formula  space group  functional  remark  volume [A^3/atom]
tetragonal YbRu2P2  I4/mmm  PBEsol  -  15
tetragonal BaAu2Ge2  I4/mmm  PET-OMat-S (machine-learned potential)  -  24
orthorhombic YRhAuIn  Pmmm  MACE-MPA-0 (machine-learned potential)  doubtful: it relaxed to a cell whose proportions differ from the given one's by over 8%  20
tetragonal Au2ZnSnTe4  I-4  PET-OMAD-S (machine-learned potential)  -  31